Crystal & Symmetry & System & Functional & Remark & ΔE_f [eV per atom] \\
\hline
WMo3S4Se2Te2 & P3m1 & P3m1 order with 8% unlike pairs & DFT-LDA & doubtful: it includes the strain energy of another functional's geometry & -0.79 \\